We ran PET-OMat-S (machine-learned potential) on TaIr (space group Pnma) and found that its lowest optical phonon at the zone centre (negative if imaginary) is 86.20 cm⁻¹.
We ran DFT (r2SCAN) on MnGe4S5 (space group I4) (FM) and found that its largest spin moment on one atom is 4.258 μB.